Simulation summary

- TaN (Fm-3m), freestanding (110) thin film (t = 1.87 nm), 12 atomic layers: RPBE on rescaled r2SCAN geometries max. site magnetic moment 0.29 μB, minimum atomic magnetic moment m_min (negative when opposite to the largest moment) -0.01 μB, summed site magnetic moments Σm_i per 24-atom cell 0.65 μB
- TiAl (P4/mmm), free-standing 2.95 nm thick (110) film, indices of the four-atom cell, 21 atomic layers, both faces Al-terminated: RPBE on rescaled r2SCAN geometries (remark: functionals differ widely on its moments) max. site magnetic moment 0.00 μB
- OsSi (Pm-3m), freestanding nanowire (growth direction [110], diameter 0.56 nm), 8 atoms per repeat, as Os4Si4: RPBE on rescaled r2SCAN geometries max. site magnetic moment 0.52 μB, minimum atomic magnetic moment m_min (negative when opposite to the largest moment) 0.00 μB, summed site magnetic moments Σm_i per 8-atom cell 1.94 μB
- NbAs (I4_1md), freestanding (112) thin film (t = 0.68 nm), 6 atomic layers, unlike faces with the top one Nb-terminated, with 3.2 N atoms/nm² adsorbed in an ordered layer on the top face: PBEsol on rescaled r2SCAN geometries (remark: functionals differ widely on its moments) max. site magnetic moment 0.00 μB